At the DFT (PBE) level, terbium arsenide in Fm3̄m (remark: 4f moments left out) shows a magnetic moment per atom of 0.00 μB per atom.